Simulation summary

| crystal | symmetry | system | theory | energy relative to the unstrained structure [meV/atom] | ⟨σ∥⟩ (tension positive) [GPa] |
|---|---|---|---|---|---|
| rhombohedral InGaZnO4 (indium gallium zinc oxide) | R3m, No. 160 | (10-10) plane strained biaxially by +1% | PET-MAD-S 1.6 (machine-learned potential) | 1.850 | 2.506 |